Computed values

Measurements on Rb2MnF6 (Fm-3m) find a density of 3.73 g/cm³ (cubic, K2PtCl6 type, X-ray density). With r2SCAN+U, we obtain for Rb2MnF6 (Fm-3m) a mass density of 3.72 g cm⁻³.

In the lab, PtO2 (P-3m1) shows a density of 10.2 g/cm³. Calculations on platinum dioxide (P2$_{1}$/c) with r2SCAN+rVV10 yield a mass density of 12.51 g cm⁻³, an energy above the convex hull of competing phases of 72 meV atom⁻¹ and a cohesive energy of the solid of 4.54 eV/atom.